Tersoff (force field) gives wurtzite Si$_{0.5}$Ge$_{0.5}$ in P6$_{3}$mc a relative total energy (Pm phase taken as zero) of 0.67 meV per atom. LAK predicts that NiAl$_{5}$ in C2/m has an electronic density of states near the Fermi level (within about 0.2 eV) of 0.357 states/eV per atom.